DFT results

| Crystal | Space group | Theory | G-modulus [GPa] | Young's modulus E [GPa] | expt. |
|---|---|---|---|---|---|
| Co$_{2}$Hf | #194 | r²SCAN | 43 | 119 | - |
| rutile MgF2 | P42/mnm | r²SCAN | 55 | 141 | shear modulus 53.9 GPa, Young's modulus 138.5 GPa (tetragonal) |
| CrTaN2 | R3m | r²SCAN | 215 | 525 | - |
| Tl6IrO12 | R-3 | r²SCAN | 43 | 117 | - |
| rock-salt AgI | - | r²SCAN | 12 | 32 | AgI (β, P63mc): shear modulus 4.4 GPa, Young's modulus 12 GPa |
| CuNi$_{7}$ | #225 | r²SCAN | 94 | 246 | - |
| Fr$_{2}$Te | #225 | r2SCAN+rVV10 | 4 | 10 | - |
| As2Te2Se | R-3m | r2SCAN+rVV10 | 23 | 57 | - |
| CrMn$_{5}$O$_{6}$ | #131 | r2SCAN+U | 27 | 76 | - |
| Cd$_{3}$Mg$_{2}$S$_{5}$ | #12 | r2SCAN+rVV10 | 45 | 115 | - |
| LiMn2Ga | Fm-3m | r²SCAN | 55 | 132 | - |
| Bi$_{2}$SnHg | #166 | r2SCAN+rVV10 | 18 | 48 | - |
| WFe2 | P63/mmc | r²SCAN | 120 | 307 | - |
| FeMoO3 | P-31c, #163 | r2SCAN+U | 85 | 224 | - |
| BeMg$_{2}$SiBPN$_{6}$ | #1 | r²SCAN | 145 | 358 | - |
| Fe$_{4}$YSi$_{2}$ | #58 | r²SCAN | 76 | 192 | - |
| V$_{3}$CS$_{2}$ | #166 | GGA-PBEsol | 133 | 330 | - |
| GaFePt$_{2}$ | #139 | r²SCAN | 70 | 190 | - |
| Ta$_{4}$Fe$_{6}$O$_{19}$ | #162 | r²SCAN | 30 | 83 | - |
| Ti$_{6}$CO$_{2}$ | #162 | r²SCAN | 80 | 212 | - |
| OsFe | #129 | r²SCAN | 130 | 329 | - |
| Be$_{2}$Co | #191 | r²SCAN | 135 | 318 | - |
| Sr7Tc9O27 | P-31m | r²SCAN | 92 | 238 | - |
| Al$_{7}$CrTi$_{24}$ | #187 | r²SCAN | 59 | 151 | - |
| RhFeMn$_{2}$Si | #4 | r²SCAN | 74 | 190 | - |
| Ca$_{2}$C | #136 | r²SCAN | 27 | 68 | - |
| Al$_{2}$FeMn | #139 | GGA-PBEsol | 74 | 194 | - |
| Fe4CoPd6Pt7 | Amm2 | r²SCAN | 84 | 223 | - |
| Re$_{3}$Tl$_{2}$Cl$_{18}$ | #1 | r2SCAN+rVV10 | 8 | 20 | - |
| MgSb$_{2}$S$_{4}$ | #55 | r2SCAN+rVV10 | 14 | 34 | - |
| BeNiFe$_{2}$Sc$_{4}$ | #166 | GGA-PBEsol | 53 | 136 | - |
| Ga$_{2}$Mn$_{2}$O$_{5}$ | #194 | r2SCAN+U | 38 | 105 | - |